Simulation summary

Calculations on the reaction O-H* + Ru(PhEt)(Et-chd) → O-Ru(Et-chd)(PhEt·H)* (Ru(PhEt)(Et-chd) = (1-ethyl-1,4-cyclohexadiene)(ethylbenzene)ruthenium) on SiO<sub>2</sub>(101) (α-cristobalite, 4.9 single SiOH/nm²) (1.63 nm² cell, gas at 10 Pa) with transition-state theory on rev-vdW-DF2//r2SCAN+rVV10 (remark: this method missed its lab check on sticking probabilities; a lower path may exist; with estimated vibrations) yield a log10 of the rate constant from the adsorbed state in s⁻¹ at 250 °C of -4.1.
With r2SCAN+rVV10, we obtain for the reaction N-H* + Hf(NMe2)4 → N-Hf(NMe2)3* + HNMe2 (Hf(NMe2)4 = tetrakis(dimethylamido)hafnium) on θ-TaN(0001), with a full layer of NH in the places of the next N (0.89 nm² cell) (remark: its electronic state is in doubt) a length of the Hf-N bond created by the reaction, measured in the product of 2.19 angstrom.
Calculations on MoCl5 adsorbed on a full inhibitor layer of (dimethylamino)trimethylsilane (bound by SiMe3(NMe2) → SiC5H14N* + ½ H2; 1.9 per nm²) on Cu(110) (clean surface) (1.08 nm² cell, gas at 10 Pa) with transition-state theory on optB88-vdW//r2SCAN+rVV10 (remark: not checked against measurements; the inhibitors move aside, over an unknown barrier; with estimated vibrations) yield a log10 θ<sub>eq</sub> of the intact molecule at 400 °C, neglecting reactions of 0.0.
With RPBE//r2SCAN+rVV10, we obtain for the reaction MoO2Br* + H2 → MoHOBr(OH)* on TiN(111) with a complete layer of O on the next layer's N sites and H on every third O, carrying the product of O-H* + MoO<sub>2</sub>Br<sub>2</sub> → O-MoO<sub>2</sub>Br* + HBr (0.93 nm² cell) (remark: not checked against measurements; other bonds change too; the reference surface relaxed to a lower form) a ΔE<sub>r</sub> for forming the adsorbed products from the non-interacting reactants of 0.28 eV.
With transition-state theory on HSE06-D3(BJ)//r2SCAN+rVV10 (no better than guessing on published processes), we obtain for the initial uptake of (1,3-cyclohexadiene)(p-cymene)ruthenium with no inhibitor on model native CuO_x surface (Cu<sub>2</sub>O(100), 5.6 bridge-bonded OH per nm²) relative to an amorphous SiO<sub>2</sub> surface (4.1 OH per nm²) (precursor at 10 Pa) (remark: r2SCAN+rVV10 missed its lab check on sticking probabilities; first steps on ideal surfaces, not a film's selectivity; one patch of a glass that a learned potential made; the limits are for a further step that takes 1 s or no time; the slab has a lower form; this approach missed its lab check on selectivity; uptake on SiO2 may be too low; uptake on oxidised Cu is rough) a lower limit of log10 of the uptake rate on oxidised Cu over that on SiO<sub>2</sub> at 150 °C of -7.6, a lower limit of log10 of the uptake rate on oxidised Cu over that on SiO<sub>2</sub> at 250 °C of -6.0, a lower limit of log10 of the uptake rate on oxidised Cu over that on SiO<sub>2</sub> at 350 °C of -4.8, an upper limit of log10 of the uptake rate on oxidised Cu over that on SiO<sub>2</sub> at 250 °C of 2.4 and an upper limit of log10 of the uptake rate on oxidised Cu over that on SiO<sub>2</sub> at 350 °C of 4.3.
Calculations on the reaction [C2H5O]* + Hf(NEtMe)4 → NEtMe* + [C2H5O]Hf(NEtMe)3 (Hf(NEtMe)4 = tetrakis(ethylmethylamido)hafnium) at a full inhibitor layer of ethanol (bound by EtOH + OH* → C2H5O* + H2O; 5.9 per nm²), less one molecule per cell, on amorphous HfO<sub>2</sub> with 6.7×10¹⁴ OH/cm² (1.19 nm² cell, gas at 10 Pa) with transition-state theory on rev-vdW-DF2//r2SCAN+rVV10 (remark: not checked against measurements; crowded by its periodic images; from a constrained structure, not a true saddle; one patch of a glass that a learned potential made; the separated products may be too high; with estimated vibrations) yield a lg(r<sub>net</sub> / s⁻¹) per site, competing pathways excluded, T = 150 °C of -21.4, a lg(r<sub>net</sub> / s⁻¹) per site, competing pathways excluded, T = 250 °C of -18.2 and a lg(r<sub>net</sub> / s⁻¹) per site, competing pathways excluded, T = 350 °C of -16.0.
Calculations on the reaction [C5H14NSi]* + MoO2Cl2 → Cl* + [C5H14NSi]MoO2Cl* at a full inhibitor layer of (dimethylamino)trimethylsilane (bound by SiMe3(NMe2) → SiC5H14N* + ½ H2; 1.9 per nm²) on Ir(111) (clean surface) (1.59 nm² cell) with optB88-vdW//r2SCAN+rVV10 (remark: not checked against measurements; an unconfirmed saddle) yield a saddle-point energy relative to the isolated reactants of 0.12 eV and an activation barrier from the adsorbed state of 0.92 eV.
With optB88-vdW//r2SCAN+rVV10, we obtain for the reaction Hf(NO3)4 → HfN4O12* (with its ring open) at a full inhibitor layer of aniline (bound by aniline → C6H6N* + ½ H2; 2.7 per nm²) on W(110) (clean surface) (1.48 nm² cell) (remark: not checked against measurements; from a constrained structure, not a true saddle; the inhibitors move aside, over an unknown barrier) a saddle-point energy relative to the isolated reactants of -2.80 eV.
With transition-state theory on HSE06-D3(BJ)//r2SCAN+rVV10, we obtain for the reaction O-[C4H11Si]* + MoO2Cl2 → O-MoOCl2(O[C4H11Si])* at a full inhibitor layer of butylsilane (bound by SiH3(nBu) + H* → SiC4H11* + H2; 2.7 per nm²), less one molecule per cell, on amorphous Al2O3 with 7.2 OH per nm² (1.11 nm² cell, gas at 10 Pa) (remark: not checked against measurements; an unconfirmed saddle; one patch of a glass that a learned potential made; the slab has a lower form; the top may be a constrained point on the way into the layer; with estimated vibrations) a log10 of the rate constant from the adsorbed state in s⁻¹ at 400 °C of 7.4.
With transition-state theory on optB88-vdW//r2SCAN+rVV10, we obtain for the reaction Si-H* + Hf(OiPr)4 → Si-Hf(OiPr)3* + iPrOH (Hf(OiPr)4 = tetraisopropoxohafnium) on H-passivated Si(100)-2×1 with each dimer atom bonded to one H (2.36 nm² cell, gas at 10 Pa) (remark: r2SCAN+rVV10 missed its lab check on sticking probabilities; with estimated vibrations) a log10 of the rate constant from the adsorbed state in s⁻¹ at 250 °C of 1.7.
With r2SCAN+rVV10, we obtain for the reaction O-H* + Ru(dmbd)(CO)3 → O-Ru(CO)3(dmbd·H)* (Ru(dmbd)(CO)3 = tricarbonyl(2,3-dimethylbutadiene)ruthenium) on hydroxylated wurtzite ZnO(0001) (5.6 bridging OH/nm²) (1.08 nm² cell) (remark: not checked against measurements; the polar slab has an unscreened field) a reaction energy with the products still adsorbed and the surface annealed, referenced to the separated reactants of -0.98 eV.
Calculations on HfCl4 adsorbed on a full inhibitor layer of butyl(dimethylamino)dimethylsilane (bound by SiMe2(nBu)(NMe2) → SiC8H20N* + ½ H2; 1.9 per nm²), less one molecule per cell, on Ru(0001) (clean surface) (1.57 nm² cell, gas at 10 Pa) with transition-state theory on rev-vdW-DF2//r2SCAN+rVV10 (remark: not checked against measurements; with estimated vibrations) yield a log10 θ<sub>eq</sub> of the intact molecule at 250 °C, neglecting reactions of 0.0.
With transition-state theory on optB88-vdW//r2SCAN+rVV10, we obtain for the reaction [C2H3O2]* + MoCl5 → Cl* + [C2H3O2]MoCl4* at a full inhibitor layer of acetic acid (bound by AcOH + OH* → C2H3O2* + H2O; 4.1 per nm²) on amorphous MoO3 with 4.1 OH per nm² (a model of molybdenum's native oxide) (1.46 nm² cell, gas at 10 Pa) (remark: not checked against measurements; a structure isn't fully relaxed; from a constrained structure, not a true saddle; one patch of a glass that a learned potential made; the reference layer relaxed to a lower form; with estimated vibrations) a log10 of the rate constant from the adsorbed state in s⁻¹ at 400 °C of 3.4.
With transition-state theory on r2SCAN+rVV10 (no better than guessing on published processes), we obtain for the initial uptake of (cyclopentadienyl)tris(dimethylamido)hafnium with no inhibitor on bare NiSi(010), in the setting Pnma, whose b is the shortest axis versus amorphous SiO2 with 4.1 OH per nm² (precursor at 10 Pa) (remark: this method missed its lab check on sticking probabilities; first steps on ideal surfaces, not a film's selectivity; one patch of a glass that a learned potential made; the limits are for a further step that takes 1 s or no time; the slab has a lower form; this approach missed its lab check on selectivity; uptake on NiSi(010) may be too high) a lower-bound log₁₀ uptake-rate ratio, NiSi(010)/SiO<sub>2</sub>, at 350 °C of -1.9 and a log10 of the NiSi(010)/SiO<sub>2</sub> uptake rate ratio, upper limit, at 350 °C of 0.0.
Calculations on the reaction O-H* + HfCl4 → O-HfCl3* + HCl on GaN(0001), with OH on three in four of the top Ga atoms and H2O on the rest (1.05 nm² cell) with r2SCAN+rVV10 (remark: other bonds change too; the polar slab has an unscreened field; the slab has a lower form) yield a length of the Hf-O bond created by the reaction, measured in the product of 1.93 angstrom.
Calculations on the reaction Ge-H* + MoCl5 → Ge-Cl* + MoHCl4 on H-passivated Ge(100)-2×1 with each dimer atom bonded to one H (1.28 nm² cell) with HSE06-D3(BJ)//r2SCAN+rVV10 with a ωB97M-V cluster correction (remark: r2SCAN+rVV10 missed its lab check on barriers; a lower path may exist) yield a saddle-point energy relative to the isolated reactants of -0.43 eV.
With transition-state theory on rev-vdW-DF2//r2SCAN+rVV10, we obtain for the reaction [C6H6N]* + MoCl5 → Cl* + [C6H6N]MoCl4 at a full inhibitor layer of aniline (bound by aniline + OH* → C6H6N* + H2O; 3.8 per nm²) on disordered RuO2 layer on Ru(0001), with 3.8 OH per nm² (a model of ruthenium's native oxide) (1.57 nm² cell, gas at 10 Pa) (remark: not checked against measurements; a structure isn't fully relaxed; from a constrained structure, not a true saddle; its electronic state is in doubt; one patch of a glass that a learned potential made; with estimated vibrations) a log10 of the reactive sticking coefficient at 400 °C of -9.0.
With r2SCAN+rVV10, we obtain for the reaction Si-H* + Ru(PhEt)(Et-chd) → Si-Ru(PhEt)(Et-chd·H)* (Ru(PhEt)(Et-chd) = (1-ethyl-1,4-cyclohexadiene)(ethylbenzene)ruthenium) on H/4H-SiC(0001) (one H on every first-layer Si) (0.98 nm² cell) (remark: this method missed its lab check on barriers; a lower path may exist; crowded by its periodic images; its electronic state is in doubt; on the hexagonally stacked one of this polytype's two terraces; the path was followed in a higher electronic state; the saddle may be that of another motion) an activation barrier from the adsorbed state of 3.04 eV.
With transition-state theory on r2SCAN+rVV10 (no better than guessing on published processes), we obtain for the initial uptake of dicarbonyl(methylcyclopentadienyl)(nitrosyl)molybdenum with no inhibitor on clean (110) surface of molybdenum in comparison with amorphous Ta<sub>2</sub>O<sub>5</sub> bearing 4.7 OH per square nanometer (precursor at 10 Pa) (remark: this method missed its lab check on sticking probabilities; first steps on ideal surfaces, not a film's selectivity; one patch of a glass that a learned potential made; the slab has a lower form; this approach missed its lab check on selectivity; uptake on Mo(110) may be too high; uptake on Ta2O5 may be too high) a log10 of the uptake selectivity for Mo(110) over Ta<sub>2</sub>O<sub>5</sub> (ratio of rates) at 150 °C of 5.0, a log10 of the uptake selectivity for Mo(110) over Ta<sub>2</sub>O<sub>5</sub> (ratio of rates) at 250 °C of 5.2 and a log10 of the uptake selectivity for Mo(110) over Ta<sub>2</sub>O<sub>5</sub> (ratio of rates) at 350 °C of 5.2.
Calculations on tricarbonyl(2,3-dimethylbutadiene)ruthenium adsorbed on pristine W-terminated WC(0001) surface (0.88 nm² cell) with RPBE//r2SCAN+rVV10 (remark: not checked against measurements) yield an adsorption energy of the intact molecule, negative when bound of -2.49 eV.
Calculations on the reaction MoO2Cl2 → MoO2Cl* + Cl* (opening one of the surface's Si-Ge bonds) on H-terminated Si<sub>0.5</sub>Ge<sub>0.5</sub>(100)-(2×1) (one H per dimer atom) (1.22 nm² cell) with r2SCAN+rVV10 (remark: not checked against measurements; one random arrangement of the alloy) yield a ΔE<sub>r</sub> for forming the adsorbed products from the non-interacting reactants of -0.15 eV.
With transition-state theory on rev-vdW-DF2//r2SCAN+rVV10, we obtain for H2O adsorbed on a full inhibitor layer of bis(dimethylamino)dimethylsilane (bound by SiMe2(NMe2)2 → SiC4H12N* + C2H6N*; 1.3 per nm²) on bare (001) face of TiSi<sub>2</sub> in the C54 structure (Strukturbericht notation) (1.57 nm² cell) (remark: r2SCAN+rVV10 missed its lab check on layers' densities and losses; the slab has a lower form) an Arrhenius activation energy of molecular desorption at 250 °C of 0.57 eV, a log10 k<sub>des</sub> (k<sub>des</sub> in s⁻¹) for desorption of the intact molecule at 150 °C of 8.9, a log10 k<sub>des</sub> (k<sub>des</sub> in s⁻¹) for desorption of the intact molecule at 250 °C of 10.2, a log10 k<sub>des</sub> (k<sub>des</sub> in s⁻¹) for desorption of the intact molecule at 350 °C of 11.1 and a log10 k<sub>des</sub> (k<sub>des</sub> in s⁻¹) for desorption of the intact molecule at 450 °C of 11.7.
With transition-state theory on r2SCAN+rVV10, we obtain for the reaction CoCp2 → C10H9Co* + H* (by C-H scission; CoCp2 = bis(cyclopentadienyl)cobalt) on Mo(110) (clean surface) (1.12 nm² cell, gas at 10 Pa) (remark: this method missed its lab check on sticking probabilities; crowded by its periodic images; the adsorbed molecule has a nearly broken bond) a lg(r<sub>net</sub> / s⁻¹) per site, competing pathways excluded, T = 150 °C of 4.3, a lg(r<sub>net</sub> / s⁻¹) per site, competing pathways excluded, T = 250 °C of 4.2, a lg(r<sub>net</sub> / s⁻¹) per site, competing pathways excluded, T = 350 °C of 4.2 and a lg(r<sub>net</sub> / s⁻¹) per site, competing pathways excluded, T = 450 °C of 4.2.